First-principles data

With r2SCAN, we obtain for the (0001) surface of hexagonal RbAu5 (space group #191) (terminated by half a layer of RbAu2 over 3 Au) a tensile surface stress τ averaged over in-plane directions of 1.9 N/m.

With r2SCAN, we obtain for the (0 0 1) surface of monoclinic CsC2O2 (space group #12) (terminated by Cs over 2 O) a tensile surface stress τ averaged over in-plane directions of 0.1 N/m.

Calculations on the (1 1 1) surface of rock-salt thorium monoantimonide (terminated by half a layer of Sb over Th) with r²SCAN+rVV10 yield a tensile surface stress τ averaged over in-plane directions of 1.3 N/m.

With r2SCAN, we obtain for the (10-10) surface of hexagonal Na6CoS4 (space group #186) (terminated by Na over 2 Na) a tensile surface stress τ averaged over in-plane directions of -0.2 N/m.

With r2SCAN, we obtain for the (20-1) surface of TaNbC (space group C2/m) (ending in Nb over C) a tensile surface stress τ averaged over in-plane directions of 2.8 N/m.

With r²SCAN+rVV10, we obtain for the (1 1 0) surface of tetragonal CsAgO (space group #139) (terminated by 2 Cs over AgO2) a tensile surface stress τ averaged over in-plane directions of 0.6 N/m.

Calculations on the (110) surface of VMo2O6 (space group P42/mnm) (ending in O over 2 O) with r2SCAN yield a tensile surface stress τ averaged over in-plane directions of 0.0 N/m.

Calculations on the (1 0 1) surface of tetragonal BaPd2SbP (space group #139) (terminated by half a layer of Pd over Ba) with r2SCAN yield a tensile surface stress τ averaged over in-plane directions of 1.0 N/m.

With r²SCAN+rVV10, we obtain for the (0 1 0) surface of monoclinic cesium tin chloride (terminated by half a layer of Cs over SnCl) a tensile surface stress τ averaged over in-plane directions of 0.1 N/m.

With r²SCAN+U, we obtain for the (010) surface of Ba4MnTaO8 (space group Cmmm) (ending in Ba2O2 over MnTaO4) a tensile surface stress τ averaged over in-plane directions of 1.5 N/m.

Calculations on the (1 0 -1) surface of monoclinic Ba2SnTe2S2 (space group #11) (terminated by Ba over Te) with r²SCAN+rVV10 yield a tensile surface stress τ averaged over in-plane directions of 0.1 N/m.

Calculations on the (1 0 0) surface of orthorhombic Y3Au (space group #62) (terminated by Y over Au) with r2SCAN yield a tensile surface stress τ averaged over in-plane directions of 1.1 N/m.

With r2SCAN, we obtain for the (10-10) surface of NdAuSn (space group P63mc) (ending in AuSn over 2 Nd) a tensile surface stress τ averaged over in-plane directions of 0.7 N/m.

Calculations on the (1 0 -1) surface of triclinic C18H20Cu2I2N2O4S2 (space group #2) (terminated by OH (out of O2H) over O (out of O2H) and H) with r²SCAN+rVV10 yield a tensile surface stress τ averaged over in-plane directions of -0.1 N/m.

With r2SCAN, we obtain for the (2 0 -1) surface of monoclinic Sc6CN2 (space group #12) (terminated by 3 Sc over CN2) a tensile surface stress τ averaged over in-plane directions of 0.9 N/m.

Calculations on the (1 0 0) surface of monoclinic MgIrP (space group #14) (terminated by MgP over Ir) with r2SCAN yield a tensile surface stress τ averaged over in-plane directions of 1.9 N/m.

Calculations on the (1 0 0) surface of tetragonal MnNi6Ge (space group #123) (terminated by half a layer of NiGe over 2 Ni) with r2SCAN yield a tensile surface stress τ averaged over in-plane directions of 2.0 N/m.

Calculations on the (1 1 2) surface of orthorhombic SrCo2GeN (space group #63) (terminated by Co over Ge) with r2SCAN yield a tensile surface stress τ averaged over in-plane directions of 0.6 N/m.

Calculations on the (1 0 0) surface of cubic HfRh3B (space group #221) (terminated by half a layer of HfRh over Rh2B) with r2SCAN yield a tensile surface stress τ averaged over in-plane directions of 2.8 N/m.

Calculations on the (1 1 1) surface of L1₂-ordered Pt3Ag (terminated by Pt3Ag over Pt3Ag) with r2SCAN yield a tensile surface stress τ averaged over in-plane directions of 3.8 N/m.

Calculations on the (0 0 1) surface of tetragonal Ca5Ag2Ga (space group #140) (terminated by half a layer of Ga over 2 Ca) with r2SCAN yield a tensile surface stress τ averaged over in-plane directions of -0.2 N/m.

Calculations on the (1 1 0) surface of C15 SrPd2 (terminated by half a layer of Pd over SrPd) with r2SCAN yield a tensile surface stress τ averaged over in-plane directions of 0.9 N/m.

Calculations on the (103) surface of Sr6Bi3O2 (space group I4/mmm) (ending in Bi over 2 Sr) with r²SCAN+rVV10 yield a tensile surface stress τ averaged over in-plane directions of 0.4 N/m.

Calculations on the (10-11) surface of rhombohedral CaGa2As2 (space group #166) (terminated by half a layer of Ca over As) with r2SCAN yield a tensile surface stress τ averaged over in-plane directions of 0.5 N/m.